First-principles data

GaN, (110) film, about 8 Å thick, with In for the outermost Ga
functional: HSEsol
calculated band-gap energy: 0.00 eV